Task: estimate the Boltzmann equation in PET-OMat, on a structure that the potential relaxed and DFT didn't result for cubic VBa2SbO6 (Fm-3m) (temperature: 300, grain: 50).
Answer: Tr(κL)/3 at 300 K (BTE, ML interatomic potential) 5.01 W/mK, maximum directional lattice thermal conductivity κ_lat at T = 300 K (BTE with MLIP force constants) 5.01 W/mK, smallest principal value of the MLIP-based BTE lattice thermal conductivity tensor at 300 K 5.01 W/mK, ratio of maximum to minimum directional lattice thermal conductivity at 300 K from the Boltzmann transport equation with a machine learning interatomic potential 1.00, isotopically pure mean κL at 300 K (MLIP, BTE) 5.02 W/mK and mean frequency-normalised phonon linewidth at 300 K from MLIP-based Boltzmann transport 2.90 %

Task: estimate the r²SCAN+U result for perovskite MnNaF3.
Answer: magnetic moment per atom 0.00 Bohr magnetons per atom

Task: estimate the DFT (PBEsol) result for triclinic AlGa3La2N6 (100) (P1).
Answer: surface energy σ 1.35 J m-2

Task: estimate the r²SCAN, from the optical spectrum result for orthorhombic Al2PtPd2Mg (Pmc2_1).
Answer: intraband plasma energy ħω_p 6.28 eV

Q: What does r²SCAN+rVV10 give for trigonal Sc3AsSeS (P3m1)?
A: The volumetric mass density is 4.59 g/cm³, the signed distance to the hull of all other phases (positive above) is 29 meV/atom, the crystal binding energy relative to isolated atoms is 5.47 eV per atom and the electronic density of states at the Fermi level N(EF) is 0.44 per eV per atom.

Task: estimate the linear response in r²SCAN result for cubic Ga12PtLa4 (Im-3m).
Answer: electron-phonon coupling parameter λel-ph 0.38

Q: What does r2SCAN meta-GGA give for rhombohedral V3Si2N6 (R3m)?
A: The calculated band-gap energy is 0.00 eV.

Q: What does r²SCAN+U give for orthorhombic Al3FeMg2O8 (Imm2)?
A: The maximum local moment m_max is 3.79 Bohr magnetons, the magnetisation μ0M is 0.00 T and the energetic preference for ferromagnetism over the lowest-lying alternative ordering is -16 meV per magnetic atom.

Q: What does anisotropic Eliashberg theory in PBEsol give for rhombohedral NbTi6CN6 (R3m)?
A: The Tc obtained by solving the anisotropic Eliashberg equations is 11.1 K.

Q: What does phonons alone in PBEsol, at 300 K give for tetragonal Sc2BiO2 (I4/mmm)?
A: The 300 K mean free path of conduction electrons is 6.7 nm.

Task: estimate the r²SCAN+U result for orthorhombic Cu2CaO4 (Pbcm).
Answer: K0 81 GPa

Q: What does r2SCAN meta-GGA give for trigonal LuNaF4 (P3)?
A: The volume per atom is 11.6 Å³/atom.

Task: estimate the r²SCAN+U result for cubic Fe4TlLiO8 (F-43m).
Answer: elastic shear modulus 56 GPa and E 149 GPa

Task: estimate the r²SCANh result for tetragonal ReCsO4 (I4_1/a).
Answer: calculated band-gap energy 5.80 eV

Q: What does r2SCAN meta-GGA give for the (121) surface of TiPdPb (P-4) (remark: may be polar)?
A: The surface energy σ is 1.39 J m-2.

Q: What does r²SCAN+rVV10 give for Ge2SbAs3 (Pbam)?
A: The K0 is 29 GPa.

Q: What does r2SCAN meta-GGA give for monoclinic ordered Hf0.5Zr0.5O2 (P2/c)?
A: The formation energy per atom is -3.74 eV per atom.

Q: What does DD-RSH-CAM with spin-orbit coupling give for orthorhombic AlGaInSb3 (Imm2)?
A: The calculated DD-RSH-CAM direct–fundamental gap difference Eg,dir − Eg is 0.00 eV.

Task: estimate the r2SCAN meta-GGA result for tetragonal Ti4ZnN5 (I4/m).
Answer: elastic shear modulus 181 GPa and E 445 GPa

Q: What does r2SCAN meta-GGA give for tetragonal MgLaAsO (P4/nmm)?
A: The magnetic moment per atom is 0.00 Bohr magnetons per atom.

Task: estimate the r2SCAN meta-GGA result for orthorhombic BiNbO8Se2 (Aem2).
Answer: high-frequency dielectric constant ε∞ (r2SCAN) 4.71

Task: estimate the r2SCAN meta-GGA result for beta-ThSi2 (20-21).
Answer: WF 3.90 eV

In experiments on CaO (Fm-3m), the thermal conductivity is 14 W/(m K) (ceramic, pore-free).
Task: estimate the Boltzmann equation in PET-MAD, on a structure that the potential relaxed and DFT didn't result for hexagonal CaO (P6_3/mmc) (temperature: 300, grain: 20).
Answer: Tr(κL)/3 at 300 K (BTE, ML interatomic potential) 13.90 W/mK, maximum directional lattice thermal conductivity κ_lat at T = 300 K (BTE with MLIP force constants) 14.54 W/mK, smallest principal value of the MLIP-based BTE lattice thermal conductivity tensor at 300 K 12.62 W/mK, ratio of maximum to minimum directional lattice thermal conductivity at 300 K from the Boltzmann transport equation with a machine learning interatomic potential 1.15, isotopically pure mean κL at 300 K (MLIP, BTE) 14.29 W/mK and mean frequency-normalised phonon linewidth at 300 K from MLIP-based Boltzmann transport 1.71 %

Task: estimate the r2SCAN meta-GGA result for Na2Cr3Hf4Si3O24 (P1).
Answer: static dielectric constant ε0 11.2

Task: estimate the strained cells' levels (r²SCAN, without spin-orbit coupling) result for Ag2ZnO2 (C2/c).
Answer: electron deformation potential 4.5 eV

Q: What does r2SCAN meta-GGA give for rhombohedral CrAgP2S6 (R3)?
A: The magnetic moment per atom is 0.30 Bohr magnetons per atom.

In experiments on NbO2 (I41/a), the density is 5.9 g/cm³ (X-ray). In experiments on NbO2 (tetragonal, I41/a), the cohesive energy is 6.9272 eV per atom (0 K).
Task: estimate the r²SCAN+rVV10 result for monoclinic NbO2 (P2_1/c).
Answer: volumetric mass density 5.90 g/cm³, signed distance to the hull of all other phases (positive above) 31 meV/atom, crystal binding energy relative to isolated atoms 6.94 eV per atom and electronic density of states at the Fermi level N(EF) 0.39 per eV per atom

Task: estimate the r2SCAN meta-GGA result for trigonal Cd6Nd2S9 (P31m) (remark: 4f moments left out).
Answer: magnetic moment per atom 0.00 Bohr magnetons per atom

Q: What does r2SCAN meta-GGA give for trigonal IrGe4 (P3_121)?
A: The K0 is 123 GPa.

Task: estimate the r2SCAN meta-GGA result for the (010) surface of Hg2WO4 (Pc).
Answer: VBM depth below vacuum 6.48 eV

Task: estimate the r2SCAN meta-GGA result for tetragonal Be12BC5 (P4/mmm).
Answer: magnetic moment per atom 0.00 Bohr magnetons per atom

Task: estimate the r2SCAN meta-GGA result for ScIn2Ga3O9 (P63cm).
Answer: volume per atom 11.3 Å³/atom